Computed values

At the r²SCAN level, the barium cobalt platinum nitride Ba2CoPtN (P4/mmm, #123) shows an average partial charge on barium by Bader partitioning of 1.28 e, an average partial charge on cobalt by Bader partitioning of 0.26 e, an average partial charge on platinum by Bader partitioning of -1.31 e and an average partial charge on nitrogen by Bader partitioning of -1.51 e.
According to r²SCAN, the sodium cadmium osmium oxide NaCd2OsO6 (P2_1/c, #14) has an average partial charge on sodium by Bader partitioning of 0.88 e, an average partial charge on cadmium by Bader partitioning of 1.36 e, an average partial charge on osmium by Bader partitioning of 2.78 e and an average partial charge on oxygen by Bader partitioning of -1.06 e.
According to r²SCAN, SrCa2 (P-3m1) has an average partial charge on strontium by Bader partitioning of 0.49 e and an average partial charge on calcium by Bader partitioning of -0.24 e.
At the r2SCAN+U+rVV10 level, the nickel cobalt oxide NiCo5O12 (P-1, #2) shows an average partial charge on nickel by Bader partitioning of 1.55 e, an average partial charge on cobalt by Bader partitioning of 1.69 e and an average partial charge on oxygen by Bader partitioning of -0.83 e.
At the r²SCAN level, SrSbO3 (P21/c) shows an average partial charge on strontium by Bader partitioning of 1.63 e, an average partial charge on antimony by Bader partitioning of 2.49 e and an average partial charge on oxygen by Bader partitioning of -1.37 e.
According to r²SCAN, the rubidium actinium molybdenum oxide RbAcMo2O8 (P4/nnc, #126) has an average partial charge on rubidium by Bader partitioning of 0.90 e, an average partial charge on actinium by Bader partitioning of 2.43 e, an average partial charge on molybdenum by Bader partitioning of 2.72 e and an average partial charge on oxygen by Bader partitioning of -1.10 e.
At the r²SCAN level, Nb3Mn (Fm-3m) shows an average partial charge on niobium by Bader partitioning of 0.12 e and an average partial charge on manganese by Bader partitioning of -0.37 e.
According to r²SCAN, SiO2 (Pmmn) has an average partial charge on silicon by Bader partitioning of 3.38 e and an average partial charge on oxygen by Bader partitioning of -1.69 e.
At the r²SCAN level, AgAu5Zn3 intermetallic (P6_3/mcm, #193) shows an average partial charge on silver by Bader partitioning of 0.10 e, an average partial charge on gold by Bader partitioning of -0.41 e and an average partial charge on zinc by Bader partitioning of 0.64 e.
At the r2SCAN+rVV10 level, La4ReBr5 (C2/m) shows an average partial charge on lanthanum by Bader partitioning of 1.47 e, an average partial charge on rhenium by Bader partitioning of -2.08 e and an average partial charge on bromine by Bader partitioning of -0.76 e.
According to r²SCAN, the lanthanum iridium palladium phosphide LaIrPdP2 (P4/nmm, #129) has an average partial charge on lanthanum by Bader partitioning of 1.64 e, an average partial charge on iridium by Bader partitioning of -0.62 e, an average partial charge on palladium by Bader partitioning of -0.27 e and an average partial charge on phosphorus by Bader partitioning of -0.38 e.
According to r2SCAN+U+rVV10, CoRh2F11 (Iba2) has an average partial charge on cobalt by Bader partitioning of 1.68 e, an average partial charge on rhodium by Bader partitioning of 2.15 e and an average partial charge on fluorine by Bader partitioning of -0.54 e.
At the r2SCAN+rVV10 level, C17H18N2O2 (P-1, #2) shows an average partial charge on carbon by Bader partitioning of 0.16 e, an average partial charge on hydrogen by Bader partitioning of 0.07 e, an average partial charge on oxygen by Bader partitioning of -1.20 e and an average partial charge on nitrogen by Bader partitioning of -0.86 e.
At the r2SCAN+rVV10 level, the rubidium potassium magnesium iodide Rb3K3MgI8 (R-3m, #166) shows an average partial charge on rubidium by Bader partitioning of 0.82 e, an average partial charge on potassium by Bader partitioning of 0.83 e, an average partial charge on magnesium by Bader partitioning of 1.68 e and an average partial charge on iodine by Bader partitioning of -0.83 e.
At the r²SCAN level, CaCu3Ga4 (P4/mmm) shows an average partial charge on calcium by Bader partitioning of 1.41 e, an average partial charge on copper by Bader partitioning of -0.58 e and an average partial charge on gallium by Bader partitioning of 0.09 e.
At the r²SCAN level, the vanadium tungsten boride VW3B4 (Pmm2, #25) shows an average partial charge on vanadium by Bader partitioning of 1.18 e, an average partial charge on tungsten by Bader partitioning of 0.76 e and an average partial charge on boron by Bader partitioning of -0.86 e.
According to r²SCAN, Zr2Ag intermetallic (I4/mmm, #139) has an average partial charge on silver by Bader partitioning of -1.20 e.
At the r2SCAN+rVV10 level, RbAgMnSe2 (Cmme) shows an average partial charge on rubidium by Bader partitioning of 0.82 e, an average partial charge on silver by Bader partitioning of 0.17 e, an average partial charge on manganese by Bader partitioning of 1.03 e and an average partial charge on selenium by Bader partitioning of -1.01 e.
According to r²SCAN, Fe2Zn intermetallic (I4_1/amd, #141) has an average partial charge on iron by Bader partitioning of 0.05 e and an average partial charge on zinc by Bader partitioning of -0.11 e.
According to r2SCAN+U, the strontium copper manganese oxide Sr4CuMn2O9 (P1, #1) has an average partial charge on strontium by Bader partitioning of 1.61 e, an average partial charge on copper by Bader partitioning of 1.06 e, an average partial charge on manganese by Bader partitioning of 1.94 e and an average partial charge on oxygen by Bader partitioning of -1.27 e.
According to r2SCAN+rVV10, LaYBi2 intermetallic (R-3m, #166) has an average partial charge on lanthanum by Bader partitioning of 1.55 e, an average partial charge on yttrium by Bader partitioning of 1.71 e and an average partial charge on bismuth by Bader partitioning of -1.63 e.
At the r2SCAN+rVV10 level, the cesium thallium bromide CsTl2Br4 (Cmcm, #63) shows an average partial charge on cesium by Bader partitioning of 0.85 e, an average partial charge on thallium by Bader partitioning of 0.76 e and an average partial charge on bromine by Bader partitioning of -0.59 e.
At the r2SCAN+rVV10 level, C24H20Br2N2O4 (P-1, #2) shows an average partial charge on carbon by Bader partitioning of 0.16 e, an average partial charge on hydrogen by Bader partitioning of 0.06 e, an average partial charge on oxygen by Bader partitioning of -0.95 e, an average partial charge on nitrogen by Bader partitioning of -0.61 e and an average partial charge on bromine by Bader partitioning of -0.10 e.
According to r²SCAN, HfZrCo intermetallic (Fddd, #70) has an average partial charge on hafnium by Bader partitioning of 0.75 e, an average partial charge on zirconium by Bader partitioning of 0.98 e and an average partial charge on cobalt by Bader partitioning of -1.74 e.